Computed values

With DFT-LDA, we obtain for the (100) surface of SrAu2Zn2 in P4/nmm (6.8 Å film) (remark: doubtful: it includes the strain energy of another functional's geometry) a surface energy of 1.19 J/m2. With optPBE-vdW, we obtain for a (001)-oriented surface of cubic PuSb (plutonium antimonide) in No. 225 (thickness t = 12.3 Å) a surface energy of 0.76 J/m2. With DFT (PBEsol), we obtain for the (110) surface of BiTeS in C2/m (4.1 Å film) a surface energy of 0.25 J/m2. Calculations on the (100) surface of Rh5Ge2Si in Pbam (13.4 Å film) with PET-OMat-S (machine-learned potential) yield a surface energy of 1.53 J/m2. With r2SCAN meta-GGA, we obtain for a (100)-oriented surface of tetragonal NiBiO4 in No. 109 (thickness t = 10.0 Å) a surface energy of 0.75 J/m2. Calculations on a (110)-oriented surface of tetragonal AuGeP2 in No. 122 (thickness t = 3.9 Å) with PET-OMat-S (machine-learned potential) yield a surface energy of 0.51 J/m2. Calculations on a (010)-oriented surface of triclinic Y6NiBr10 in No. 2 (thickness t = 8.1 Å) with r2SCAN meta-GGA yield a surface energy of 0.12 J/m2. Calculations on the (100) surface of Zn2CdTe3 in Cmc21 (6.6 Å film) with r²SCAN+rVV10 yield a surface energy of 0.38 J/m2. With PET-MAD-S 1.6 (machine-learned potential), we obtain for a (0001)-oriented surface of rhombohedral TaRh3 in No. 166 (thickness t = 11.0 Å) a surface energy of 2.59 J/m2. Calculations on the (110) surface of Hf2MoPd in P4/mmm (9.3 Å film) with HSE06 hybrid DFT (remark: doubtful: it includes the strain energy of another functional's geometry) yield a surface energy of 2.20 J/m2. Calculations on a (11-20)-oriented surface of hexagonal ZrCuAl in No. 187 (thickness t = 8.4 Å) with r²SCAN+SOC yield a surface energy of 2.00 J/m2. Calculations on the (110) surface of ZrCu2Zn in Fm-3m (10.8 Å film) with r²SCAN+D3(BJ) yield a surface energy of 2.24 J/m2.